DFT results

- Ti2RhAl2 [R3m, #160]: EV93 density of states within about 0.2 eV of the Fermi level 0.872 states/eV per atom
- HgSnSTe [P2/m, #10]: DFT-r2SCAN density of states within about 0.2 eV of the Fermi level 0.249 states/eV per atom